Calculated properties

Q: What does r2SCAN with HSE06 band edges give for the point defect P_Ga in luzonite Ga0.75Al0.25As (alloy with ordered site occupancies) (remark: a charge may not be stable)?
A: The transition level above valence band (0/-1) is 1.57 eV and the transition level below conduction band (0/-1) is 0.10 eV.